* Rb3Mn2I2Cl5 (I4/mmm, no. 139): r²SCAN+U+rVV10 Vzz(Mn) -0.72 ×10²¹ V/m², manganese electric field gradient (EFG) asymmetry parameter 0.00, unsigned quadrupole coupling constant (QCC) of Mn 5.75 MHz, highest ν_NQR(Mn) 1.73 MHz, Vzz(I) 18.7 ×10²¹ V/m², iodine electric field gradient (EFG) asymmetry parameter 0.00
* C8H18Cl2N2O2Zn (P-1, no. 2): r²SCAN+rVV10 shear modulus of elasticity 5.7 GPa, E 15.2 GPa, Poisson's coefficient ν 0.33, ρ 1.72 g/cm3, modulus of hydrostatic compression 14.2 GPa, elastic anisotropy index Aᵁ 4.2
* La3Co3Sn (P63/m): r2SCAN meta-GGA average QTAIM charge of La 1.13 e, average QTAIM charge of Co -0.59 e, average QTAIM charge of Sn -1.60 e
* C6H8N3O9PPb (P-1): r²SCAN+rVV10 theoretical direct gap Eg,dir with spin-orbit coupling included 3.65 eV
* Am2O2At (C2/m, no. 12): r2SCAN meta-GGA ωp 0.22 eV, rms Fermi velocity ⟨v_F²⟩^(1/2) 0.48 ×10⁵ m/s, bulk resistivity × electron mean free path 532 ×10⁻¹⁶ Ω m², smallest principal plasma frequency 0.13 eV, plasma frequency along the direction where it is highest 0.27 eV, product of bulk resistivity and mean free path (ρ0λ) along the optimal axis 377 ×10⁻¹⁶ Ω m²
* Ba2TeF2 (I4/mmm, no. 139): r²SCAN+rVV10 electron effective mass in the ab plane 0.84 m₀, electron m* (∥ c) 0.61 m₀
* Na2Ag2NpTe4 (C2/m, no. 12): r²SCAN+rVV10 maximum sphere-projected spin moment 3.36 μ_B
* VFe2Rh (P4/mmm, no. 123): r2SCAN meta-GGA Vzz(Rh) -4.86 ×10²¹ V/m², rhodium electric field gradient (EFG) asymmetry parameter 0.00
* C16H21N3 (Cc, no. 9): r²SCAN+rVV10 distance to the convex hull 152 meV per atom, E_coh per atom 4.72 eV per atom, ρ 1.23 g/cm3
* Fe8Si2B3 (Pmmn, no. 59): r2SCAN meta-GGA shear modulus of elasticity 115 GPa, E 292 GPa, Poisson's coefficient ν 0.26, ρ 6.89 g/cm3, modulus of hydrostatic compression 206 GPa, elastic anisotropy index Aᵁ 0.20
* La2BiH3 (C2/m, no. 12): r²SCAN shifted to the HSE06 gap n (E ∥ b, λ = 589 nm) 3.24, real part of the refractive index for E ∥ a at 589 nm 3.72, RI (λ = 589 nm, ⊥ ab plane) 4.81
* V2MoSn (P4/mmm, no. 123), 119Sn Mössbauer spectrum: r2SCAN meta-GGA Sn IS vs. CaSnO3 or SnO2 1.52 mm/s, quadrupole splitting (QS) at the Sn site 0.85 mm/s, Vzz(Sn) -10.2 ×10²¹ V/m², tin electric field gradient (EFG) asymmetry parameter 0.00
* CsTlMgBr6 (P312, no. 149): r²SCAN+rVV10 average QTAIM charge of Cs 0.88 e, average QTAIM charge of Tl 1.18 e, average QTAIM charge of Mg 1.71 e, average QTAIM charge of Br -0.63 e
* LaNiRhB2C (I-4m2, no. 119): r2SCAN meta-GGA shear modulus of elasticity 77.1 GPa, E 203 GPa, Poisson's coefficient ν 0.32, ρ 7.52 g/cm3, modulus of hydrostatic compression 189 GPa, elastic anisotropy index Aᵁ 0.56
* La7Br12Cl (R-3): r²SCAN+rVV10 electron DOS effective mass 4.7 m₀, 300 K effective density of conduction-band states NC 2.6e+20 cm^-3, ΔE to next CB 0.00 eV, effective hole mass 0.40 m₀, hole density-of-states effective mass 3.7 m₀, valence band effective density of states Nv at 300 K 1.8e+20 cm^-3
* Ti6InAl (P-6m2, no. 187): r2SCAN meta-GGA shear modulus of elasticity 45.2 GPa, E 119 GPa, Poisson's coefficient ν 0.32, ρ 5.12 g/cm3, modulus of hydrostatic compression 109 GPa, elastic anisotropy index Aᵁ 0.82